Calculated properties

When monoclinic SnSi2O6 [C2] is calculated with r²SCAN, the mean distance from the Sn site to its 4 nearest neighbours is 1.934 Å.